DFT results

LDA predicts that Ga incorporated on the Ge sublattice (site 3 of 7) in Ge7C (Pm) (1 in 28) (remark: doubtful: it includes the strain energy of another functional's geometry) has a substitution energy of -0.08 eV.
r2SCAN gives Sn substituting for Al in Ag2ZnAlTe4 (I-4) (1 in 4) a unit cell dimension a of 6.337 Å, a lattice parameter c of 12.23 Å, a mean distance between the dopant and its 4 nearest neighbours of 2.793 Å and a change in average atomic volume of 1.440 %.
PBEsol predicts that Sn incorporated on the Sb sublattice in NaMgSb (P4/nmm) (1 in 16) has a substitution energy of 1.30 eV.
r2SCAN predicts that In2AlTe4 (I-42m) (remark: doubtful: it relaxed to a cell whose proportions differ from the given one's by over 8%) has a formation enthalpy of -0.42 eV atom⁻¹.
r2SCAN+rVV10 gives Nb incorporated on the W sublattice in Ba2La2ZnW2O12 (R-3) (1 in 4) a net magnetic moment of the simulation cell (spin only) of 0.999 Bohr magnetons and a maximum local spin moment of 0.167 Bohr magnetons.
HLE17 gives Ac4O4BrCl3 (I4mm) a computed VBM–CBM gap of 5.44 eV.
SevenNet-l3i5 (machine-learned potential) predicts that In6P5As (C2) (remark: without LO-TO splitting) has a top zone-centre optical mode of 326 cm⁻¹.
rMS-RPBEl gives TaRu (C2/c) a density of states within about 0.4 eV of the Fermi energy of 0.683 states/eV per atom.
r2SCAN predicts that BaZn2Si2O7 (Cmcm) has a formation enthalpy of -2.71 eV atom⁻¹.
r2SCAN+D3(BJ)-ATM predicts that SrMg5P4 (P-3m1) has a volume of 21.0 A^3/atom.
optB88-vdW gives a neutral Al-on-Ni antisite defect in NbCoNiAl (F-43m) (32-atom cell) a density of states within about 0.4 eV of the Fermi energy of 0.891 states/eV per atom, an electron spin polarization in an energy window around EF of -8.88 %, a net magnetic moment of the simulation cell (spin only) of 2.99 Bohr magnetons and a maximum local spin moment of 0.288 Bohr magnetons.
HSE06 gives the (001) surface plane of V11Co (Immm) (12.3 Å film) a work function of 4.91 eV.
PBEsol gives MgGa2HfO6 (R3) a computed maximum bandgap in the neighbourhood of the Fermi energy of 3.614 eV and a computed HOMO-LUMO gap of 3.614 eV.
r2SCAN gives a neutral Y interstitial in Y6NiIn2 (P-62m) (27-atom cell, from the pure elements) a defect formation enthalpy ΔHf of 1.95 eV.
PBEsol+DMFT gives W incorporated on the vanadium sublattice in NbVS5 (P2_1/m) (1 in 4) a maximum PM-phase persistent d-shell moment of 1.115 Bohr magnetons and a highest instantaneous on-site magnetic moment of the d electrons of 2.061 Bohr magnetons.
r2SCAN predicts that a neutral Zr vacancy (4-fold site) in Zr6SnBi2 (P31m) (27-atom cell) has a mean radial shift ⟨Δr⟩ of the defect's first neighbours (negative if inward) of -0.429 Å and a maximum displacement of a host atom from its unrelaxed position of 0.731 Å.